Calculations on Pd2MnLu2 [No. 64] with DFT (r2SCAN) yield a D_calc of 10.19 g/cm³, a cohesive energy (E_coh) of 4.69 eV per atom and a DOS(EF) of 0.549 per eV per atom. Calculations on CoKCsO3 [No. 11] with hybrid DFT (HSE06) yield a computed minimum direct band gap of 3.10 eV and a D_calc of 3.79 g/cm³.